We ran rev-vdW-DF2//r²SCAN+rVV10 on the reaction SiH3Cl(g) → SiH3* + Cl* (dissociative adsorption; SiH3 goes to the Ge atom and Cl to the Sn atom) at neighbouring atoms of two dimers in one row (bare Ge and bare Sn) on H-terminated Ge(001)-(2×1) except at the reaction site (2.56 nm² slab cell) (remark: r2SCAN+rVV10 missed its lab check on barriers) and found that its Ea (relative to the adsorbed state) is 0.60 eV, its transition-state energy relative to the separated reactants is 0.19 eV, its activation energy for the back reaction is 1.47 eV and its overall reaction barrier, maximum energy rise from any state to a subsequent state is 0.60 eV.
We ran rev-vdW-DF2 on r²SCAN+rVV10 geometries on the reaction P=O + HCl → P(Cl)-OH of one molecule with one P=O bond in B- and P-doped silica glass with B:P:Si = 3:2:14 (simulated as Si28B6P4O75) (avg. over 2 typical bond sites) (remark: barely checked against measurements; the glass is a bond-switching model; probably about 0.2 eV too low, to judge by coupled cluster on molecules; many such bonds gave no path; the molecule may have easier ways to react) and found that its ETS − E(lowest state of the molecule beside the bond) is 1.35 eV.
When the reaction SiH4(g) → SiH3* + H* (dissociative adsorption) at two top atoms that face each other across a trough (bare Si and bare Si) on H/Si(110) surface, H-covered everywhere but the reaction site (1.25 nm² slab cell) is calculated with RPBE//r²SCAN+rVV10 (remark: r2SCAN+rVV10 missed its lab check on barriers; a barrierless path may exist), the Ea (relative to the adsorbed state) is 0.27 eV, the transition-state energy relative to the separated reactants is 0.36 eV, the activation energy for the back reaction is 2.21 eV and the overall reaction barrier, maximum energy rise from any state to a subsequent state is 0.36 eV.
When the reaction SiH4(g) + NH2* → NH(SiH3)* + H2(g) (exchange with a surface group; the two bonds swap partners) at a surface Al atom on otherwise clean AlN(10-10) (a neighbouring N bears H, 1.23 nm² cell) is calculated with r²SCAN+rVV10 (remark: not checked against measurements; other bonds change too), the Ea (relative to the adsorbed state) is 1.60 eV, the transition-state energy relative to the separated reactants is 0.92 eV and the ΔE‡_rev (adsorbed products) is 2.09 eV.
We ran RPBE//r²SCAN+rVV10 on the reaction GeH3SiH3(g) + H* → GeH3* + SiH4(g) (exchange with a surface group; the molecule's Ge atom gives one of its own H atoms to the leaving group, and takes the surface's) at a surface Ge atom on hydrogen-passivated germanium (001) surface with 2×1 periodicity (2.56 nm² slab cell) (remark: not checked against measurements; the saddle covers only part of the step) and found that its Ea (relative to the adsorbed state) is 1.46 eV, its transition-state energy relative to the separated reactants is 1.83 eV, its ΔE‡_rev (adsorbed products) is 1.87 eV and its Ea,overall incl. desorption (largest energy increase from any state to a later one) is 1.83 eV.
We ran RPBE//r²SCAN+rVV10 on the etch step (*O)SiF2(CH3) + H2O(g) → *OH + SiF2(CH3)(OH)(g) (H2O breaking the last Si-O back bond) on (101) surface of α-cristobalite SiO2 with a single-silanol density of 4.9 nm⁻² (periodic slab with a lateral area of 1.63 nm²) (remark: r2SCAN+rVV10 missed its lab check on barriers) and found that its forward barrier from the adsorbed state is 1.54 eV, its transition-state energy relative to the separated reactants is 1.30 eV and its ΔE‡_rev (adsorbed products → TS) is 1.48 eV.
When the reaction SiH3(g) + H* → SiH4(g) (abstraction by a radical) at a surface C atom on C(001)-(2×1):H (1.01 nm² slab cell) is calculated with ωB97M-V//r²SCAN+rVV10 with a CCSD(T) cluster correction (remark: r2SCAN+rVV10 missed its lab check on barriers), the Ea (relative to the adsorbed state) is 0.90 eV, the transition-state energy relative to the separated reactants is 0.71 eV, the ΔE‡_rev (adsorbed products) is 0.30 eV and the Ea,overall incl. desorption (largest energy increase from any state to a later one) is 0.90 eV.
When the reaction O-H* + O-InMe2* → (O)2InMe* + CH4 (later ligand exchange; following O-H* + InMe3 → O-InMe2* + CH4; the grafted In is bonded to one O and one OH of the surface) on monoclinic HfO2(-111) hydroxylated to 2.3 terminal OH/nm² and 2.3 bridging OH/nm² (periodic cell with a 1.31 nm² cross section) is calculated with RPBE//r²SCAN+rVV10 (remark: r2SCAN+rVV10 missed its lab check on barriers), the reaction barrier is 1.54 eV and the ΔE‡_rev (adsorbed products → TS) is 1.30 eV.
When the etch step (*Si)CH3 + *Si-H → *Si-*Si + CH4(g) (CH4 leaving, with a neighbour's H; once the site has reacted with 2 H2) on 4H-SiC(000-1):H (1 H per top C) (periodic slab with a lateral area of 0.98 nm²) is calculated with RPBE//r²SCAN+rVV10 (remark: r2SCAN+rVV10 missed its lab check on barriers; on the hexagonally stacked one of this polytype's two terraces), the activation energy barrier is 1.09 eV.
When the etch step ClF3(g) → Cl (on 2 O) + 3 F (each on 1 Ti) (ClF3 breaking its Cl-F bond) on bare tetragonal SrTiO3(001), TiO2-ended (1.21 nm² cell) is calculated with rev-vdW-DF2//r²SCAN+rVV10 (remark: not checked against measurements; a lower path may exist), the activation energy Ea, referenced to the adsorbed state is 0.17 eV, the transition-state energy relative to the separated reactants is -2.01 eV and the energy barrier for the back reaction is 2.92 eV.
When the etch step *ZrCl2 + HCl(g) → *ZrCl2-Cl + H (on 1 O), where Cl is shared with Zr (HCl splitting its H-Cl bond; once the site has reacted with 2 HCl) on bare monoclinic ZrO2(001) slab (periodic slab with a lateral area of 1.07 nm²) is calculated with r²SCAN+rVV10 (remark: not checked against measurements; no saddle was found; the surface is metastable, as it has a lower form), the activation barrier with respect to the path's initial configuration is 0.00 eV.
When the reaction O-In(NMe2)2* + H2O → O-In(NMe2)(OH)* + HNMe2 (co-reactant's ligand exchange; following O-H* + In(NMe2)3 → O-In(NMe2)2* + HNMe2; the grafted In is bonded to one O and two OH of the surface) on hydroxyl-terminated β-Ga2O3(010), 5.8 terminal OH and 5.8 bridging OH per nm² (1.37 nm² slab cell) is calculated with HSE06-D3(BJ)//r²SCAN+rVV10 (remark: r2SCAN+rVV10 missed its lab check on barriers; a barrierless path may exist; a higher saddle may lie on the way; the saddle covers only a later part of the step), the barrier height with respect to the start of the path is 0.04 eV and the transition-state energy relative to the separated reactants is -1.01 eV.
When the etch step *NH + HI(g) → I (on 1 Ga) + *NH-H (HI splitting its H-I bond) on GaN(10-10) surface passivated with one fluorine atom on every top-layer gallium and one hydrogen atom on every top-layer nitrogen (periodic slab with a lateral area of 0.99 nm²) is calculated with rev-vdW-DF2//r²SCAN+rVV10 (remark: not checked against measurements), the forward barrier from the adsorbed state is 1.96 eV, the transition-state energy relative to the separated reactants is 1.54 eV, the energy barrier for the reverse reaction is 0.59 eV and the effective barrier (largest energy rise from an earlier to a later state along the pathway) is 1.96 eV.
We ran RPBE//r²SCAN+rVV10 on the ligand transfer F* + CCl4 → Cl* + CFCl3, which hands Cl to a top In atom (originally bonded to 6 F) on InF3 (01-12) (lateral cell area of 1.17 nm²) (remark: r2SCAN+rVV10 missed its lab check on barriers; the saddle may be that of another motion) and found that its activation energy Ea, referenced to the adsorbed state is 1.16 eV, its transition-state energy relative to the separated reactants is 1.48 eV and its barrier for the reverse step, starting from the adsorbed products is 1.15 eV.
We ran rev-vdW-DF2//r²SCAN+rVV10 on the reaction GaH(g) + H* → GaH2* (insertion in a surface bond) at a surface N atom on H-precovered InN(000-1) (75% H coverage of the top-layer atoms, lateral cell area 1.30 nm²) (remark: not checked against measurements) and found that its Ea (relative to the adsorbed state) is 1.23 eV, its transition-state energy relative to the separated reactants is -0.18 eV and its activation energy for the back reaction is 1.06 eV.
When the reaction PH3(g) + Cl* → PH2* + HCl(g) (exchange with a surface group; the molecule's H atom bonds to the surface group's Cl atom, and the rest of the molecule stays on the surface) at a surface Ga atom at the trench's edge on β2 phase of the otherwise clean GaAs(001)-(2×4) surface (co-adsorbed H on an adjacent As, slab supercell with 2.55 nm² surface area per side) is calculated with rev-vdW-DF2//r²SCAN+rVV10 (remark: not checked against measurements; a higher saddle may lie on the way; the barrier may be largely the molecule's release from another site), the Ea (relative to the adsorbed state) is 1.89 eV, the transition-state energy relative to the separated reactants is 1.12 eV and the ΔE‡_rev (adsorbed products) is 0.38 eV.
When the ligand transfer F* + Si(CH3)4 → CH3* + SiF(CH3)3, which hands CH3 to a top Hf atom (originally bonded to 6 F) on amorphous HfOF2 (lateral cell area of 1.39 nm²) is calculated with r²SCAN+rVV10 (remark: this method missed its lab check on barriers; a higher saddle may lie on the way; one site of one small amorphous model; the barrier may be largely the molecule's release from another site), the activation energy Ea, referenced to the adsorbed state is 2.04 eV, the transition-state energy relative to the separated reactants is 1.21 eV, the barrier for the reverse step, starting from the adsorbed products is 1.25 eV and the Ea,overall (largest rise from any state to a later one, incl. desorption) is 2.04 eV.
When the reaction O-InMe2* → O-In(CH2)* + CH4 (hydrogen transfer between ligands; following O-H* + InMe3 → O-InMe2* + CH4; the grafted In is bonded to one O and one OH of the surface) on hydroxylated bixbyite In2O3(111) with 3.4×10¹⁴ cm⁻² bridging OH groups (1.78 nm² slab cell) is calculated with HSE06-D3(BJ)//r²SCAN+rVV10 (remark: not checked against measurements; a spin crossing wasn't calculated; charge probably enters the slab's conduction band, so it's sensitive to the k-mesh and method; its electronic state is in doubt), the activation energy barrier (Ea) is 2.51 eV and the reverse activation energy from an intermediate is 0.81 eV.
When the reaction Si-O + NH3 → Si-NH2 + H-O of one molecule with one Si-O bond in a-Hf2Si2O5N2 (at one representative 1.65 Å bond, attacked Si coordinated to 2 O and 2 N, leaving O coordinated to 1 Si and 2 Hf at 85° and 133° to that bond) is calculated with r²SCAN on r²SCAN+rVV10 geometries (remark: barely checked against measurements; a learned potential made the glass; other bonds change too; probably about 0.2 eV too low, to judge by coupled cluster on molecules; the search is unsure in glasses with a metal; the highest of 2 saddles; includes the molecule's move from another atom, where it may react more easily; a higher saddle may lie on the way), the ETS − E(lowest state of the molecule beside the bond) is 1.99 eV.
When the reaction Ti(NMe2)4 → Ti(NMe2)3* + NMe2* (dissociative adsorption) on bare β-Si3N4(0001) (periodic cell with a 1.50 nm² cross section) is calculated with RPBE//r²SCAN+rVV10 (remark: r2SCAN+rVV10 missed its lab check on barriers; a lower path may exist), the forward barrier from the adsorbed state is 0.85 eV and the transition-state energy relative to the separated reactants is -1.46 eV.
When the reaction O-SnMe(NMe2)2* + H2O → O-SnMe(NMe2)(OH)* + HNMe2 (co-reactant's ligand exchange; following O-H* + SnMe(NMe2)3 → O-SnMe(NMe2)2* + HNMe2; the grafted Sn is bonded to one O and one OH of the surface) on hydroxylated wurtzite ZnO(0001), with 5.6 bridging OH per nm² (1.08 nm² cell) is calculated with RPBE//r²SCAN+rVV10 (remark: r2SCAN+rVV10 missed its lab check on barriers; a barrierless path may exist; a higher saddle may lie on the way; the polar slab has an unscreened field; the reference surface relaxed to a lower form; the surface rearranged as it relaxed), the barrier height with respect to an intermediate is 1.30 eV, the transition-state energy relative to the separated reactants is -0.18 eV and the reverse activation energy from an intermediate is 0.83 eV.
We ran r²SCAN+rVV10 on the reaction Zn-O + NH3 → Zn-NH2 + H-O of one molecule with one Zn-O bond in a-ZnSnO3 (for one 1.92 Å Zn–O bond chosen for a low-energy transition state, attacked Zn bonded to 4 O, leaving O bonded to 2 Zn and 1 Sn at 123° and 125° to that bond) (remark: barely checked against measurements; a learned potential made the glass; other bonds change too; probably about 0.2 eV too low, to judge by coupled cluster on molecules; the search is unsure in glasses with a metal; includes the molecule's move from another atom, where it may react more easily; the attacked bond doesn't fully break) and found that its ETS − E(lowest state of the molecule beside the bond) is 0.72 eV.
When the reaction Cu(acac)2 → Cu(acac)* + acac* (dissociative adsorption) on bare Ir(111) facet (1.02 nm² slab cell) is calculated with rev-vdW-DF2//r²SCAN+rVV10 (remark: r2SCAN+rVV10 missed its lab check on barriers; a higher saddle may lie on the way; a lower path may exist; crowded by its periodic images; the saddle covers only a later part of the step), the Ea (relative to the adsorbed state) is 0.46 eV and the overall reaction barrier, maximum energy rise from any state to a subsequent state is 0.46 eV.
When the reaction SbH3(g) → SbH2* + H* (dissociative adsorption; SbH2 goes to the Al atom and H to the As atom) at two bonded surface atoms (bare Al and bare As) on bare (110) face of AlAs (periodic cell with a 1.36 nm² cross section) is calculated with HSE06-D3(BJ)//r²SCAN+rVV10 (remark: r2SCAN+rVV10 missed its lab check on barriers), the forward barrier from the adsorbed state is 0.98 eV, the transition-state energy relative to the separated reactants is -0.04 eV and the backward energy barrier is 0.58 eV.
We ran RPBE//r²SCAN+rVV10 on the etch step (*Ge)(*GeF)(*Si)SiF → (*Ge)(*Si)SiF2 + *Ge (F moving from its neighbour; once the site has reacted with 1 F2) on bare Si0.5Ge0.5(100), with buckled dimers (p(2×2)) (1.22 nm² cell) (remark: r2SCAN+rVV10 missed its lab check on barriers; one random arrangement of the alloy) and found that its activation energy barrier is 1.08 eV and its energy barrier for the reverse reaction is 0.87 eV.
We ran r²SCAN+rVV10 on the reaction ZnEt2 → ZnEt* + Et* (dissociative adsorption) on bare Ni(111) facet (0.83 nm² slab cell) (remark: this method missed its lab check on barriers; no saddle was found) and found that its barrier height with respect to the start of the path is 0.00 eV.
When the ligand transfer F* + CCl4 → Cl* + CFCl3, which hands Cl to a top Hf atom (originally bonded to 6 F) on amorphous HfF4 (lateral cell area of 1.39 nm²) is calculated with r²SCAN+rVV10 (remark: this method missed its lab check on barriers; one site of one small amorphous model; the saddle may be that of another motion), the activation energy Ea, referenced to the adsorbed state is 0.48 eV, the transition-state energy relative to the separated reactants is -0.01 eV, the barrier for the reverse step, starting from the adsorbed products is 0.31 eV and the Ea,overall (largest rise from any state to a later one, incl. desorption) is 0.48 eV.
When the reaction Si-C + CH3OH → Si-OCH3 + H-C of one molecule with one Si-C bond in non-crystalline silicon oxycarbide containing 9 atom % C but no H (simulation cell Si42C10O64) (avg. over 3 typical bond sites) is calculated with r²SCAN+rVV10 (remark: barely checked against measurements; the glass is a bond-switching model; probably about 0.2 eV too low, to judge by coupled cluster on molecules; at some sites it includes the molecule's move from another atom, where it may react more easily), the ETS − E(lowest state of the molecule beside the bond) is 3.42 eV.
We ran HSE06-D3(BJ)//r²SCAN+rVV10 on the etch step Cl2(g) → Cl (on 1 Al) + Cl (on 1 O) (Cl2 breaking its Cl-Cl bond) on pristine α-Al2O3(1-102) (periodic slab with a lateral area of 1.22 nm²) (remark: not checked against measurements; a lower path may exist) and found that its forward barrier from the adsorbed state is 0.66 eV, its transition-state energy relative to the separated reactants is -0.03 eV and its energy barrier for the reverse reaction is 0.53 eV.
When the reaction O-AlMe2* + H2O → O-AlMe(OH)* + CH4 (co-reactant's ligand exchange; following O-H* + AlMe3 → O-AlMe2* + CH4; the grafted Al is bonded to one O and one OH of the surface) on Ta2O5 (amorphous, OH coverage 4.7 nm⁻²) (periodic cell with a 1.27 nm² cross section) is calculated with RPBE//r²SCAN+rVV10 (remark: r2SCAN+rVV10 missed its lab check on barriers; a lower path may exist; one patch of a glass that a learned potential made), the forward barrier from the adsorbed state is 1.01 eV, the transition-state energy relative to the separated reactants is 0.72 eV and the reverse activation barrier from an intermediate is 2.07 eV.